Calculated properties

## Na<sub>2</sub>ZrTeS<sub>2</sub> in C2/m, no. 12
HSE06 results
calculated smallest direct band-gap energy E<sub>g</sub>,dir: 2.00 eV
calculated band gap with SOC: 1.59 eV
calculated SOC-corrected minimum direct gap: 1.93 eV

## Ce2ThO6 in Immm
HSE06 results
calculated smallest direct band-gap energy E<sub>g</sub>,dir: 3.56 eV
calculated band gap with SOC: 3.33 eV
calculated SOC-corrected minimum direct gap: 3.41 eV

## C<sub>6</sub>H<sub>4</sub>Ag<sub>2</sub>N<sub>8</sub> in Pna2<sub>1</sub>, no. 33
HSE06 results
calculated smallest direct band-gap energy E<sub>g</sub>,dir: 3.02 eV
calculated band gap with SOC: 2.82 eV

## C<sub>10</sub>H<sub>7</sub>BF<sub>2</sub> in P2<sub>1</sub>/c, no. 14
HSE06 results
calculated smallest direct band-gap energy E<sub>g</sub>,dir: 3.29 eV
calculated band gap with SOC: 3.29 eV